Within r2SCAN+rVV10, GaN(0001), with NH2 on three in four of the top Ga atoms and NH3 on the rest, after adsorbing 3.8 HCl per nm² (1.05 nm² cell) (remark: a rebuilt layer, which a real surface needn't reach; from a provisional projection; the polar slab has an unscreened field) is found to have a mean H-N ICOHP for added H bonded to 1 N of -8.84 eV and an avg. H-N bond order from ICOBI, added H on 1 N of 0.81.
Within r2SCAN+rVV10, a rearranged form of α-cristobalite SiO2(101) with NH2, after adsorbing 0.6 HF per nm² (1.63 nm² cell) (remark: from a provisional projection; the surface is metastable, as it has a lower form) is found to have a mean H-N ICOHP for added H bonded to 1 N of -8.78 eV and an avg. H-N bond order from ICOBI, added H on 1 N of 0.91.